Calculated properties

According to optB88-vdW//rev-vdW-DF2, cleavage of chlorine from surface-bound SiClI, with SiI and Cl both staying adsorbed, on C54-TiSi2(111) terminated by silicon (remark: the same calculation in rev-vdW-DF2 missed its lab check; no saddle was found on the path) has a maximum energy along the proposed reaction path, relative to the adsorbed reactant of 0.53 eV.
At the r²SCAN+rVV10//rev-vdW-DF2 level, surface decomposition of SiH2I* to SiH2* + I* on the Si termination of NiSi2(111) (remark: the same calculation in rev-vdW-DF2 missed its lab check; no saddle, as the path falls straight to the products) shows a maximum energy along the proposed reaction path, relative to the adsorbed reactant of 0.52 eV.
At the r²SCAN+rVV10//rev-vdW-DF2 level, the reaction Rh(C2H4)(Cp)* → Rh(Cp)* + C2H4* on Al/Rh-terminated RhAl(110) (remark: the same calculation in rev-vdW-DF2 missed its lab check; no saddle, as the path falls straight to the products) shows a maximum energy along the proposed reaction path, relative to the adsorbed reactant of 0.62 eV.
According to rev-vdW-DF2, the surface reaction Mo(NH3)(CO)2(ads) → Mo(NH3)(CO)(ads) + CO(ads) on Mo/N-terminated β-Mo2N(001) (remark: this method missed its lab check; the surface itself rearranges; no saddle, as the path falls straight to the products) has a maximum energy along the proposed reaction path, relative to the adsorbed reactant of 0.99 eV.
According to rev-vdW-DF2, the elementary step SiHF* → SiF* + H* on Si-terminated MoSi2(10-11) (hexagonal phase) (remark: this method missed its lab check; an earlier saddle may be higher; no saddle was found on the path) has a maximum energy along the proposed reaction path, relative to the adsorbed reactant of 0.09 eV.
According to rev-vdW-DF2, the reaction Al(CH3)3* → Al(CH3)2* + CH3* on Mo(110) precovered with 7.1 F per nm² (1.12 nm² cell) (remark: this method missed its lab check on clean surfaces' barriers; the layer rearranges into a higher form than its reference, and a lower one may exist; no saddle, as the path falls straight to the products) has a maximum energy along the proposed reaction path, relative to the adsorbed reactant of 0.06 eV and a barrier along the proposed path, relative to the gas-phase reactant of -1.41 eV.
At the RPBE//rev-vdW-DF2 level, C2H2* → 2 CH* on C-precovered Rh(111) (4.0 C/nm²) (A = 1.01 nm²) (remark: the barrier may be far too high, as the top wasn't joined to the reactant; no saddle, as the path falls straight to the products) shows a maximum energy along the proposed reaction path, relative to the adsorbed reactant of 0.69 eV and a proposed-path E_max relative to infinitely separated product adsorbates of 0.95 eV.
At the rev-vdW-DF2 level, the reaction O2* → 2 O* on Ni/Si-terminated NiSi(010) (axes b < a < c) (remark: this method missed its lab check; it probably has a faster way to split; no saddle was found on the path) shows a maximum energy along the proposed reaction path, relative to the adsorbed reactant of 0.00 eV and a barrier along the proposed path, relative to the gas-phase reactant of -3.28 eV.
According to RPBE//rev-vdW-DF2, the reaction WOCl4* → WOCl3* + Cl* on W(110) (remark: it probably has a faster way to split; no saddle, as the path falls straight to the products; the top lies below the separated reactants or products) has a maximum energy along the proposed reaction path, relative to the adsorbed reactant of -0.11 eV and a barrier along the proposed path, relative to the gas-phase reactant of -2.81 eV.
At the RPBE//rev-vdW-DF2 level, transfer of one H atom from adsorbed cyclo[CH2CH2CH2CH2CH2CH2] to the surface, giving cyclo[CH2CH2CH2CH2CH2CH]*, on the silicon-terminated (110) facet of Mo5Si3 (remark: no saddle was found on the path; the reactant is unbound in this method, so this means little) shows a maximum energy along the proposed reaction path, relative to the adsorbed reactant of 1.31 eV.
According to optB88-vdW//rev-vdW-DF2, WO2I2(ads) → WOI2(ads) + O(ads) on Si-terminated tetragonal WSi2(112) (remark: the same calculation in rev-vdW-DF2 missed its lab check; the surface itself rearranges; an earlier saddle may be higher; no saddle was found on the path) has a maximum energy along the proposed reaction path, relative to the adsorbed reactant of 0.42 eV and a barrier along the proposed path, relative to the gas-phase reactant of -2.79 eV.
At the r²SCAN+rVV10//rev-vdW-DF2 level, the surface reaction RhCl2* → RhCl* + Cl* on the Si-terminated MnP-type RhSi(011) surface (axes b < a < c) (remark: the same calculation in rev-vdW-DF2 missed its lab check; no saddle was found on the path; the top lies below the separated reactants or products) shows a maximum energy along the proposed reaction path, relative to the adsorbed reactant of -0.02 eV.
At the rev-vdW-DF2 level, the reaction ZnF2* → ZnF* + F* on Ru(0001) (remark: this method missed its lab check; no saddle was found on the path) shows a maximum energy along the proposed reaction path, relative to the adsorbed reactant of 0.23 eV and a barrier along the proposed path, relative to the gas-phase reactant of -1.59 eV.
According to r²SCAN+rVV10//rev-vdW-DF2, the surface reaction SiH2_ads → SiH_ads + H_ads on single-crystal Ir(111) (remark: the same calculation in rev-vdW-DF2 missed its lab check; no saddle was found on the path) has a maximum energy along the proposed reaction path, relative to the adsorbed reactant of 0.00 eV.
At the optB88-vdW//rev-vdW-DF2 level, the reaction Ti(cyclo[CCHCHCHCHCH])* → Ti* + cyclo[CCHCHCHCHCH]* on N/Ti-terminated TiN(100) (remark: the same calculation in rev-vdW-DF2 missed its lab check; no saddle was found on the path; the top lies below the separated reactants or products) shows a maximum energy along the proposed reaction path, relative to the adsorbed reactant of 1.60 eV.
According to r²SCAN+rVV10//rev-vdW-DF2, the conversion of Al(N(CH3)2)F2(ad) to Al(N(CH3)2)F(ad) + F(ad) on the mixed Al/Co termination of CoAl(110) (remark: the same calculation in rev-vdW-DF2 missed its lab check; no saddle was found on the path; the slab's lower magnetic state isn't used; the top lies below the separated reactants or products) has a maximum energy along the proposed reaction path, relative to the adsorbed reactant of 0.46 eV and a barrier along the proposed path, relative to the gas-phase reactant of -1.96 eV.